With rev-vdW-DF2, we obtain for TiHf2SSe5 in P3m1 (+0.5% biaxial strain in the (0001) plane) a theoretical band-gap energy of 0.00 eV.
With r2SCAN+D3(BJ), we obtain for C28H24N2O4Se4 in P-1 a theoretical band-gap energy of 1.22 eV.
With DFT-PBEsol, we obtain for ULi6O6 in R-3m (+3% biaxial strain in the (0001) plane) a theoretical band-gap energy of 2.18 eV.
With HSE06+D3(BJ), we obtain for NbSnS2Se2 in P-3m1 (-0.5% biaxial strain in the (0001) plane) a theoretical band-gap energy of 0.00 eV.
Calculations on MoNb2Al in P4/mmm with DFT-HSE06 yield a theoretical band-gap energy of 0.00 eV.
Measurements on Ar (solid) find a band gap of 14.2 eV (between occupied and unoccupied single-particle bands). With HSE06+D3, we obtain for body-centered cubic Ar a theoretical band-gap energy of 10.18 eV.
Calculations on C7H8N4S in P21 with DD-RSH-CAM yield a theoretical band-gap energy of 5.22 eV.
With DFT-HSE06, we obtain for PtPdSe2O6 in P-1 (-3% uniaxial strain along [001], other dimensions held) a theoretical band-gap energy of 2.50 eV.
Calculations on Pb4H8N2S2 in C2/c with evGW0@PBEsol yield a theoretical band-gap energy of 2.65 eV.
Calculations on B4N3P in Amm2 with r2SCAN0 yield a theoretical band-gap energy of 2.24 eV.
With r2SCAN+rVV10, we obtain for GePbC in Ima2 (at 9 GPa) a theoretical band-gap energy of 0.00 eV.
Calculations on La2PtPd in Pmc21 with DFT-HSE06 yield a theoretical band-gap energy of 0.00 eV.